Computed values

We ran r2SCAN on tetragonal Rb2CdTiO4 (space group I-4) and found that its density is 4.41 g/cm³, its energy above competing phases is 34 meV/atom and its cohesive energy is 4.57 eV/atom.
When Hf2SnP (space group P63/mmc) is calculated with r2SCAN, the volume is 20.5 Å³/atom.
When rhombohedral zirconium monobromide (space group R-3m) is calculated with r²SCAN+rVV10, the net magnetic moment is 0.00 μB/atom.
We ran derived from harmonic phonons (r²SCAN+U, with PBEsol+U's Born charges) on triclinic Fe4(OH)F7 (space group P1) and found that its harmonic heat capacity per volume at 298 K by r2SCAN+U is 3.16 MJ/(m³·K).
We ran PBEsol on tetragonal ThHgPb (space group P4/nmm) and found that its formation energy is -0.21 eV/atom.
When rhombohedral HgMnBr4 (space group R-3m) is calculated with r²SCAN+U+rVV10, the density is 5.65 g/cm³ and the energy above competing phases is 15 meV/atom.
We ran r2SCAN on tetragonal YbNiGeF (space group P4/nmm) and found that its net magnetic moment is 0.00 μB/atom.
We ran RPBE against the same mixture on orthorhombic V3CAs (space group Cmcm) (compare: mixture) and found that its energy in RPBE above the mixture of its competing phases is -12 meV per atom.
When gamma-titanium monohydride (space group P42/mmc) is calculated with r2SCAN, the phonon-limited resistivity at 300 K is 30.9 μΩ cm.
We ran r²SCAN+rVV10 on BaTeSe6 (space group R-3) and found that its density is 5.49 g/cm³, its cohesive energy is 3.15 eV/atom and its states at Fermi level is 0.039 per eV per atom.
We ran r2SCAN on tetragonal NaNiAs (space group P4/nmm) and found that its root-mean-square Fermi velocity is 4.48 10⁵ m/s and its ratio of the middle to the lowest plasma frequency is 2.3.
We ran r²SCAN, from the Fermi surface on Sc2Ni2In (space group P4/mbm) and found that its mean plasma frequency is 3.43 eV.